| compound | symmetry | method | result |
|---|---|---|---|
| calcium polonide | Fm-3m, #225 | a fit to the RPA's screening (on r²SCAN's bands) | inverse screening length 1.16 Å⁻¹ |
| Na2Ba3Pd | Cmmm, #65 | linear response in r²SCAN | electron-phonon coupling strength 0.28 |
| MnFe4Ga | P-1, #2 | DFT-r2SCAN | calculated electronic band gap 0.00 eV |
| TiTaO4 | I4_1md, #109 | r²SCAN+U | D_calc 7.09 g/cc; E_hull (compound itself excluded from the hull) -46 meV atom⁻¹ |